First-principles data

## In2BP3 in I-4m2, No. 119, +3% uniaxial strain along [001]
PBE0 results
calculated bandgap: 1.76 eV